Computed values

clean (110)-oriented RuAl surface, surface Ru atom (bonded to 6 Al and 4 Ru, and to 2 C of the adsorbate; 0.2 Å above the adsorbate-free surface's top heavy atom) beside intact adsorbed W(CO)6, 1.00 nm⁻² coverage by RPBE ΔSCF on r²SCAN+rVV10 geometries (remark: its lab check passed, but had no case like this; its calibration, in a metal, may not carry over; at best metastable, as a reacted form is lower) => core-level Ru 3d5/2 binding energy (from the Fermi level, calibrated to one measured line) 279.27 eV
pristine ruthenium (0001) substrate, surface Ru atom (bonded to 9 Ru, and to 2 C and Ru of the adsorbate; level with the adsorbate-free surface's top heavy atom) beside reacted tricarbonyl(1,3-cyclohexadiene)ruthenium (split into C8H8O2Ru (on Ru) and CO (on Ru)), 0.99 nm⁻² coverage by PBEsol ΔSCF on r²SCAN+rVV10 geometries (remark: its lab check passed, but had no case like this; other products may be lower) => core-level Ru 3d5/2 binding energy (from the Fermi level, calibrated to one measured line) 279.83 eV, core-level Ru 3d5/2 binding-energy shift (relative to the substrate's own line) -0.16 eV